Calculated properties

compound, space group, case, theory, result
GaScN2, P3m1, on the lattice of GaAlN2, GW (G0W0@PBE), theoretical smallest direct gap 4.428 eV
ScSbSeTe2, -, sheet, PBE, theoretical band gap Eg 0.82 eV